We ran DFT-r2SCAN on Ag₅Au₅Sn₂ (C2/m, #12) and found that its Ag 4d partial density of states at the Fermi level per eV per Ag atom is 0.047, its Au 5d partial density of states at the Fermi level per eV per Au atom is 0.079, its Sn 5s partial density of states at the Fermi level per eV per Sn atom is 0.086 and its Sn 5p partial density of states at the Fermi level per eV per Sn atom is 0.55.

When Li₂AsHS₄ (Pmn2₁, #31) is calculated with r2SCAN shifted to the HSE06 gap, the direct absorption edge (α = 1 μm⁻¹) is 3.29 eV, the theoretical E_onset − E_g is 0.47 eV, the direct absorption edge (α = 10 μm⁻¹) is 3.74 eV, the direct-transition absorption coefficient α(589 nm) is 0.00 per μm and the limiting efficiency of a 0.5-micrometre-thick solar cell based on the direct absorption spectrum is 2.1 %.